Computed values

C$_{10}$H$_{4}$O$_{2}$S$_{2}$ (space group P2$_{1}$/c); r2SCAN+rVV10; bulk modulus K 16 GPa
ZrNbGe (space group I4/mmm); r2SCAN meta-GGA; bulk modulus K 152 GPa
Y2CuAl (space group P4/mmm); r2SCAN meta-GGA; bulk modulus K 69 GPa
Ca$_{2}$Cu$_{4}$GaSi$_{3}$ (space group P4mm); r2SCAN meta-GGA; bulk modulus K 94 GPa
FeSeS (space group Pmn2$_{1}$); r2SCAN meta-GGA; bulk modulus K 138 GPa
VRu$_{2}$Ir (space group Ama2); r2SCAN meta-GGA; bulk modulus K 307 GPa
half-Heusler TiIrAs (space group F$\bar{4}$3m); r2SCAN meta-GGA; bulk modulus K 185 GPa
IrIn$_{3}$ (space group Pnma); r2SCAN meta-GGA; bulk modulus K 107 GPa
Hf$_{2}$Ni$_{2}$Sn (space group P4$_{2}$/mnm); r2SCAN meta-GGA; bulk modulus K 155 GPa
LaNiRhGa (space group R3m); r2SCAN meta-GGA; bulk modulus K 86 GPa
tricopper silicide (space group Imm2); r2SCAN meta-GGA; bulk modulus K 162 GPa
SrWN$_{3}$ (space group P1); r2SCAN meta-GGA; bulk modulus K 114 GPa
PdCrTe$_{4}$ (space group C2/m); r2SCAN+rVV10; bulk modulus K 44 GPa
Sr$_{3}$Fe$_{2}$NbO$_{9}$ (space group P$\bar{3}$m1); r2SCAN+U; bulk modulus K 169 GPa
Zr$_{3}$Nb$_{2}$Ir$_{3}$ (space group P6$_{3}$/mcm); r2SCAN meta-GGA; bulk modulus K 194 GPa
K$_{2}$NiPd$_{2}$O$_{6}$ (space group C2/m); r2SCAN+U; bulk modulus K 96 GPa
ZnNiF$_{5}$ (space group P2$_{1}$/c); r2SCAN+U; bulk modulus K 70 GPa
MgPt$_{2}$In$_{2}$ (space group Pmmn); r2SCAN meta-GGA; bulk modulus K 114 GPa
C8H21NO4S (space group P-1); r2SCAN+rVV10; bulk modulus K 11 GPa
Mg$_{6}$Ni$_{5}$Rh (space group Cmmm); r2SCAN meta-GGA; bulk modulus K 102 GPa
Ag2SiTe2Se (space group Cmc21); r2SCAN+rVV10; bulk modulus K 49 GPa
SrCaCu$_{2}$P$_{2}$ (space group P$\bar{3}$m1); r2SCAN meta-GGA; bulk modulus K 76 GPa
SrLaAuIn (space group F$\bar{4}$3m); r2SCAN meta-GGA; bulk modulus K 48 GPa
YSO (space group Pnma); r2SCAN meta-GGA; bulk modulus K 161 GPa; vs expt.: Y2SiO5 (X2, C2/c): bulk modulus = 108 GPa (ceramic)